Computed values

β-Si₃N₄ (0001) covered by 6.0 F and 6.0 NH per square nanometre, surface F atom (bonded to Si, and to Al of the adsorbate; level with the adsorbate-free surface's top heavy atom) beside intact adsorbed AlCl3, adsorbate coverage of 0.67 per nm² by r²SCAN on r²SCAN+rVV10 geometries → Bader charge of F (ground state) -0.91 e, Bader charge of F (with the core hole, counting its charge) -0.11 e
rupture of the Ti–O linkage of TiF₃–OSi(OH)₃ (a molecular model of titanium silicate) on reaction with HCl in water, 3 additional explicit water molecules, 1 M preassociated etchant, incoming ligand binds to the metal first by LC-ωPBE-D3(BJ)/SMD//B3LYP-D4 (remark: this method missed its lab check; the change with temperature is unreliable; rough, as its top isn't a saddle; the metal has fewer neighbors than in many solids, so may react far more easily than its film; the metal may hold too few waters; ωB97M-V's barriers on metals are below measured ones; forms with a further bridge, which can be much lower, were left out) → log10 of the Eyring rate per bond in s⁻¹ (80 °C, 1 mol/L of preassociated etchant) 7.2
reaction N2H4* → 2 NH2* on Ru(0001) precovered with 2.0 tmm per nm², 1.02 nm² cell, tmm: trimethylenemethane by optB88-vdW//rev-vdW-DF2 (remark: the same calculation in rev-vdW-DF2 missed its lab check on clean surfaces' barriers; any barrier to entering the layer is left out) → energy of the transition state relative to the gas-phase reactant -1.05 eV
amorphous In-Ga oxide (In:Ga = 3:1), O atom (bonded to 4 In at 2.08 to 2.40 Å), defect-free, quenched sample 7 by DFT-r2SCAN (remark: such values missed their lab check; a learned potential made the glass) → quadrupole coupling C_Q of ¹⁷O 2.49 MHz, field-gradient asymmetry η 0.86
bare β-Ga2O3(010), C atom (in C2H6N; bonded to 3 H and N; one of 2 alike) of reacted SiMe2(NMe2)2 (split into C4H12NSi (on Ga and O) and C2H6N (on Ga)), coverage 0.73 per nm² by PBEsol ΔSCF on r²SCAN+rVV10 geometries (remark: not checked against measurements; the surface is metastable, as it has a lower form; other products may be lower) → core-level C 1s binding-energy shift (relative to C bonded to 3 H and N in gaseous SiMe2(NMe2)2) 0.21 eV
initially bare rutile SnO2(110), after replacing 3.1 O per nm² by 2 F each, 1.29 nm² cell by r²SCAN+rVV10 (remark: sensitive to the slab's thickness) → highest occupied level of the slab's upper half (relative to vacuum) -9.02 eV, lowest unoccupied level of the slab's upper half (relative to vacuum) -6.82 eV
V_O near the interface of amorphous Al₂O₃ deposited on monolayer WSe₂, distance to interface 2 = 3.8 Å, in a-Al₂O₃, Al coordination number 3 by r²SCAN+rVV10 (remark: one site in one model; a nearby site is lower; a lower state of another sort isn't counted; not converged with the cell's size; a lower structure may be missing; the same calculation in HSE06 missed its lab check) → effective correlation energy U (charge +1) -0.72 eV
amorphous oxide with a metal composition of In:Ga:Zn = 3:1:1, In atom (bonded to 5 O; 3.49 Å from the defect) at an O vacancy with one H 4.0 Å away (charge -1; as H on metal; the missing O was bonded to 2 In and 2 Zn; the metals nearest to the vacant site are Ga at 1.6 Å, In at 1.6 Å, Zn at 2.1 Å, Ga at 3.2 Å and Zn at 3.4 Å) by DFT-r2SCAN (remark: such values missed their lab check, which had only other elements; a learned potential made the glass; it may ionize in a larger cell; metals trap two of the electrons, and in HSE06 such forms are almost never as stable as charge +1) → quadrupole coupling C_Q of ¹¹⁵In 185 MHz, field-gradient asymmetry η 0.22
ordered Ga₀.₅Al₀.₅Sb [P4̄m2], Br_Sb, atomically ordered alloy, each species in equilibrium with its pure elemental phase by DFT-HSE06 (remark: not checked against measurements) → formation energy with Fermi level in mid gap 0.94 eV, most stable charge with Fermi level in mid gap 2 e, formation energy with Fermi level at valence band top (charge +2) -0.15 eV, formation energy with Fermi level at valence band top (charge +1) 0.68 eV, formation energy with Fermi level at valence band top (charge 0) 1.51 eV
AlN, nearest-neighbor Ga_Al–Li_Al pair, charge -1, spin 1/2, about Cs symmetry, nucleus: N with 2 Al at 1.88 Å, 1 Ga at 1.93 Å and 1 Li at 2.36 Å, with the most spin by PBEsol on HSE06 geometries → isotropic ¹⁴N hyperfine coupling a 15.7 MHz, axial ¹⁴N hyperfine coupling b (A∥ = a + 2b) 25.7 MHz, quadrupole coupling eQVzz/h of ¹⁴N 3.41 MHz, net spin on the atom (in its Voronoi cell) 0.552 electrons
GaN, nearest-neighbor Al_Ga–V_N pair, μ_tot(q = +3) = 0 μB, μ_tot(q = +2) = 1 μB by HISS (remark: one charge is never the lowest (negative U); the pair isn't bound at some charges; this method missed its lab check) → transition level above valence band (+3/+2) 1.07 eV, transition level below conduction band (+3/+2) 2.99 eV
amorphous In-Zn mixed oxide with a molar In-to-Zn ratio of 2:1, O atom (bonded to 3 In and 1 Zn; 3.44 Å from the defect) at interstitial H (charge -1; as a hydroxyl; nearest metals In at 2.2 Å, In at 2.5 Å, Zn at 2.5 Å, In at 2.9 Å and Zn at 3.2 Å) by DFT-r2SCAN (remark: such values missed their lab check; a learned potential made the glass; it may ionize in a larger cell; metals trap two of the electrons, and in HSE06 such forms are almost never as stable as charge +1; the sign means little, as η is near 1) → quadrupole coupling C_Q of ¹⁷O 2.32 MHz, field-gradient asymmetry η 0.99